First-principles data

hydroxylated wurtzite ZnO(0001), with 5.6 bridging OH per nm², recoil ejection of Zn from the surface, kick along the outward normal to the Zn atom, which has 4 Zn-O bonds to the surface and lies 2.37 Å below the highest atom, 1.08 nm² cell at 0 K, one trajectory after a recoil of 12.24 eV, the departing fragment being the kicked atoms with any ligands that hung on them, less any that have broken away by r2SCAN molecular dynamics -> vertical rise of the escaping fragment at 8.8 fs 0.52 angstrom, vertical rise of the escaping fragment at 17.8 fs 1.01 angstrom, vertical rise of the escaping fragment at 28.23 fs 1.50 angstrom, vertical rise of the escaping fragment at 41.73 fs 2.04 angstrom, vertical rise of the escaping fragment at 56.73 fs 2.55 angstrom, vertical rise of the escaping fragment at 73.23 fs 3.04 angstrom
sixfold-coordinated site on ScF3(100), reaction ScI2* + F* + HI(g) → ScI3* + HF(g) at a top Sc atom (originally bonded to 6 F), surface unit cell of 1.62 nm² by ωB97M-V//r2SCAN+rVV10 (remark: not checked against measurements; a state may be metastable) -> reaction energy ΔE for taking up the ligand 0.91 eV
cubic Y2O3 in Ia-3, N on O's site next to a vacancy of O, charge +2, spin 1/2, about C1 symmetry, nucleus: O with 4 Y at 2.16 to 2.35 Å, 3.13 Å from the atom with the most spin by HSE06 -> ¹⁷O A_iso -1.46 MHz, anisotropic part b of the ¹⁷O hyperfine interaction (A∥ = a_iso + 2b) -1.73 MHz, electric quadrupole interaction constant eQV_zz/h of O-17 -1.03 MHz, EFG asymmetry parameter η 0.57, Voronoi spin population of the atom 0.012 electrons, atomic p spin population ρp (PAW sphere) 0.007 electrons
surface reaction AlH3* + CuCl* → AlH3Cl* + Cu* on an Al/Cu-terminated η2-CuAl(001) slab in the b < c < a axis setting by optB88-vdW//rev-vdW-DF2 (remark: this method puts whole depositions too far uphill) -> ΔE of reaction with adsorbates at infinite separation 0.02 eV